{"formula": "tetragonal MgZnSe2", "sg": "#115", "case": "at 2 GPa", "xc": "PET-OMat-S (machine-learned potential)", "mean atomic volume [Å^3/atom]": 24.4}
{"formula": "BaAl2As2", "sg": "R-3m", "xc": "HSE06", "remark": "doubtful", "calculated smallest direct gap [eV]": 0.881}